DFT results

According to HSE06 hybrid DFT, N at the O site near the GaN(0001) interface with Al2O3 on top (1.1 Å inside the amorphous Al2O3 from interface 1, where it meets the Ga face (0001) of GaN, site with bonds to 2 Al and 1 Ga) (remark: one site in one model; one charge is only metastable; the glass itself may hold the carrier; includes a wider rearrangement of the stack; not converged with the cell's size; its depth differs with its charge; this method missed its lab check) has a transition level above valence band of GaN (+3/+2) of -0.06 eV, a transition level below conduction band of GaN (+3/+2) of 3.27 eV, a transition level above valence band of amorphous Al2O3 (+3/+2) of 0.48 eV and a transition level below conduction band of amorphous Al2O3 (+3/+2) of 4.96 eV.